Q: What does RPBE ΔSCF on r²SCAN+rVV10 geometries give for a surface Pt atom (bonded to 9 Pt, and to C and Ni of the adsorbate; 0.1 Å above the adsorbate-free surface's top heavy atom) beside the adsorbed product of the step Ni(CO)4 → Ni(CO)3* + CO* on Pt(111) (clean surface) (surface concentration Γ = 0.94 nm⁻²) (remark: its lab check passed, but had no case like this; the program warned about the relaxation's electronic state; the product may have lower forms)?
A: The Pt 4f7/2 core-level binding energy (CLBE, Fermi-level reference, aligned to one measured peak) is 71.19 eV and the Pt 4f7/2 core-level shift with respect to the substrate line is 0.13 eV.